Computed values

formula, symmetry, case, functional, remark, result, experiment
Hf1 S5 Se3 Sn3, "Pm, No. 6", "sheet, thickness of 2 layers", r2SCAN+D3(BJ), -, electron band mass 0.34 m_0, -
Be1 Te4 Zn3, "I-42m, No. 121", "(100) surface plane, 11.9 Å thick", SevenNet-0+D3(BJ) (machine-learned potential), -, surface energy γ 0.89 J/m^2, -
Zr4NbCN4, R3m, "neutral N vacancy (site 1 of 4), 30-atom cell", GGA-PBEsol, doubtful: it relaxed to a cell whose proportions differ from the given one's by over 8%, N(E) within ~0.4 eV of EF 0.343 states/eV per atom, -
double perovskite La₂MnNiO₆, "P2₁/c, No. 14", "(010) surface plane, 5.4 Å thick", HSEsol, -, magnetic moment per atom 0.50 Bohr magnetons per atom, -
As3 Be2 P1 Sn2, "C2, No. 5", -, HSE06 hybrid DFT, -, calculated E_gap 1.39 eV, -
Pd4 Si1, "P4/nbm, No. 125", -, GGA-PBEsol, -, ΔHf -0.47 eV per atom, -
C4 Nb1 Si1 Ti2, "P3m1, No. 156", "(11-20) surface plane, 4.9 Å thick", optB88-vdW, -, work function Φ 4.10 eV, -
Ga3Al2N2P3, Cm, -, GGA-PBEsol, -, calculated energy gap between occupied and unoccupied states 0.094 eV, -
Al1 Ga1 Sb2, "Pca2₁, No. 29", -, TPSS, -, calculated E_gap 0.00 eV, -
Fe4 Ga4 Y3, "I-43m, No. 217", "(001) surface plane, 3.6 Å thick", GGA-PBEsol, -, magnetic moment per atom 0.70 Bohr magnetons per atom, -
TiPd12Sn3, P4/mmm, "neutral Sn-on-Pd antisite (site 5 of 5), 32-atom cell", r2SCAN meta-GGA, -, N(E) within ~0.4 eV of EF 0.377 states/eV per atom, -
C2 Sb1 Sn1 Zr4, "P-6m2, No. 187", "neutral V_Zr defect (site 2 of 2), periodic cell with 32 atoms", r2SCAN meta-GGA, -, N(E) within ~0.4 eV of EF 0.408 states/eV per atom, -
Au3 Bi1 Mg2, "P4/mmm, No. 123", "(101) surface plane, 12.7 Å thick", GGA-PBEsol, -, N(E) within ~0.2 eV of EF 0.421 states/eV per atom, -
Nb3 V8 Zr1, "P3m1, No. 156", "Hf_V defect (site 2 of 4), 1 out of 24", DFT-LDA, doubtful: it includes the strain energy of another functional's geometry, substitution energy E_sub 0.73 eV, -
Rh3 Sn4, "R-3m, No. 166", -, HSE06 hybrid DFT, -, N(E) within ~0.4 eV of EF 0.353 states/eV per atom, -
Pb3Se2Te, P2/m, "neutral Pb vacancy (site 4 of 4), 24-atom cell, from the pure elements", DFT-LDA, doubtful: it includes the strain energy of another functional's geometry, defect formation energy 2.38 eV, -
Cd2 Se1 Te1, "P4/nmm, No. 129", "(100) surface plane, 4.2 Å thick", r2SCAN+D4, -, electron affinity χ 3.99 eV, -
Bi1 Ru1 Sc2, "P4/mmm, No. 123", "(110) surface plane, 6.9 Å thick", MACE-MPA-0 (machine-learned potential), -, surface energy γ 1.02 J/m^2, -
Cd3 Mg2 S4 Se1, "R3m, No. 160", "(11-20) surface plane, 4.1 Å thick", r2SCAN meta-GGA, -, surface energy γ 0.43 J/m^2, -
Fr4 Hf1 Te4, "I-42m, No. 121", "(110) surface plane, 5.5 Å thick", HSE06 hybrid DFT, doubtful: it includes the strain energy of another functional's geometry, surface energy γ 0.17 J/m^2, -
Sb1 Si1 V1, "P4/nmm, No. 129", "(100) surface plane, 5.3 Å thick", PBEsol+DMFT, -, highest long-lived on-site d-electron moment in the paramagnetic (PM) phase 2.184 μB; instantaneous d-shell moment (maximum over sites) 2.761 μB, -
Al1 Ga3 Se1 Te5, "Cm, No. 8", -, GGA-PBEsol, -, calculated minimum vertical band gap 0.491 eV, -
Au2 Bi1 In2 Sn1, "R3m, No. 160", -, r2SCAN meta-GGA, -, unit cell dimension a 4.646 angstrom; c 24.52 angstrom; D_calc 10.34 g/cm3; mean NN distance 2.873 angstrom; separation of the closest pair of atoms 2.829 angstrom, -
LaCrS3, Pnma, "(010) surface, 5.7 Å film", r2SCAN+rVV10, doubtful: it includes the strain energy of another functional's geometry, surface energy γ 1.21 J/m^2, -
Al1 Cu2 Se4 Zn1, "I-42m, No. 121", "Ga_Al defect, 1 out of 4", HSE06 hybrid DFT, -, substitution energy E_sub 0.67 eV, -
Fe2 V1 Zn3, "P4/mmm, No. 123", -, DFT-LDA, -, N(E) within ~0.4 eV of EF 0.690 states/eV per atom; spin polarization near the Fermi level -13.24 %; highest spin moment of any atom 2.295 μB, -
La1 Rh1 Sn2, "Cmcm, No. 63", "(001) surface plane, 9.2 Å thick", r2SCAN meta-GGA, -, N(E) within ~0.2 eV of EF 0.663 states/eV per atom, -
Cl5 Co1 Tl3, "I4/mcm, No. 140", "Rb_Tl defect (8-fold site), 1 out of 12", DFT-LDA, doubtful, calculated widest gap in the density of states around EF 0.786 eV, -
PbCd3Se2Te2, Pm, -, B3PW91, -, calculated widest gap in the density of states around EF 2.051 eV; calculated energy gap between occupied and unoccupied states 2.051 eV, -
Ag5 Ir1 Ni6, "Immm, No. 71", -, PET-OMat-S (machine-learned potential), -, incompressibility 141 GPa, -
chalcopyrite AgAlSe2, I-42d, "Ge substituting for Al, 1 in 10", DD-r2SCANH, -, calculated widest gap in the density of states around EF 0.942 eV; calculated energy gap between occupied and unoccupied states 0.853 eV; net spin magnetic moment per cell 1 μB; highest spin moment of any atom 0.149 μB, "undoped AgAlSe2 (chalcopyrite, I-42d): band gap = 2.55 eV"
Cl6 Cs1 In1 Zn1, "P312, No. 149", "(11-20) surface plane, 6.5 Å thick", HSEsol, -, calculated minimum vertical band gap 4.972 eV, -